Computed values

With PBE0, we obtain for actinium magnesium oxide (Ac$_2$MgO$_4$) in I4/mmm, No. 139 a DFT-PBE0 energy gap E$_g$ of 4.62 eV.